First-principles data

The reaction Mg-O-H* + SiMe3(NMe2) → Mg-O-SiMe3* + HNMe2 (next cycle's ligand exchange; following O-H* + MgCp2 → O-Mg(C5H5)* + CpH and then O-Mg(C5H5)* + H2O → O-Mg(OH)* + CpH; the grafted Mg is bonded to two O and one OH of the surface) on α-cristobalite SiO₂(101) with a single-silanol surface concentration of 4.9 × 10¹⁴ cm⁻² (1.63 nm² surface cell) was studied in r2SCAN+rVV10 (remark: the reference surface relaxed to a lower form; the saddle covers only part of the step; the starting fragment isn't quite the equation's), where its saddle-point distance R(H···N) of the bond formed in the reaction equals 1.02 Å, its saddle-point distance R(Si···O) of the bond formed in the reaction equals 1.85 Å, its TS bond length of the scissile O-H bond equals 2.26 Å and its TS bond length of the scissile Si-N bond equals 2.08 Å.